Calculated properties

Calculations on the vacancy in Si-I (total magnetization (μB): 0 for q = 0, 1 for q = -1) with HSE06 (remark: the spin is unsure) yield a generalised configuration coordinate offset ΔQ between the 0 and -1 charge states of 2.88 amu^½ Å and a largest single-atom relaxation between charge states 0 and -1 of 0.23 Å.
With HISS, we obtain for interstitial Rh in monoclinic HfO2 (P21/c) (net spin 1 μB at charge 0 and 0 μB at charge -1) (remark: one charge is never the lowest (negative U)) a generalised configuration coordinate offset ΔQ between the 0 and -1 charge states of 8.85 amu^½ Å and a largest single-atom relaxation between charge states 0 and -1 of 0.76 Å.
With HISS, we obtain for Sb on Si's site in alpha-quartz SiO2 (P3221) (net spin 1 μB at charge 0 and 0 μB at charge -1, in a metastable form at charge 0) a generalised configuration coordinate offset ΔQ between the 0 and -1 charge states of 4.07 amu^½ Å and a largest single-atom relaxation between charge states 0 and -1 of 0.27 Å.
With r2SCAN, we obtain for Os incorporated on the Si sublattice in beta-Si3N4 (P63/m, No. 176) (total magnetization (μB): 1 for q = +1, 0 for q = 0) a generalised configuration coordinate offset ΔQ between the +1 and 0 charge states of 1.65 amu^½ Å and a largest single-atom relaxation between charge states +1 and 0 of 0.10 Å.
With r2SCAN, we obtain for Se on O's site in α-Al2O3 (R-3c) (net spin 0 μB at charge +6 and 1 μB at charge +5) (remark: it has rearranged away from the named sites; an unsure charge correction; one charge would lose its carrier to a band) a generalised configuration coordinate offset ΔQ between the +6 and +5 charge states of 2.92 amu^½ Å and a largest single-atom relaxation between charge states +6 and +5 of 0.35 Å.
Calculations on Cl on C's site next to a vacancy of C in 4H-SiC (P63mc) (on the quasi-cubic site of C and the quasi-cubic site of C, net spin 0 μB at charge +3 and 1 μB at charge +2, in a metastable form at charge +3) with r2SCAN yield a generalised configuration coordinate offset ΔQ between the +3 and +2 charge states of 1.81 amu^½ Å and a largest single-atom relaxation between charge states +3 and +2 of 0.26 Å.
With HISS, we obtain for Sb incorporated on the N sublattice in wurtzite GaN (total magnetization (μB): 2 for q = +2, 1 for q = +1) (remark: the spin is unsure) a generalised configuration coordinate offset ΔQ between the +2 and +1 charge states of 1.84 amu^½ Å and a largest single-atom relaxation between charge states +2 and +1 of 0.10 Å.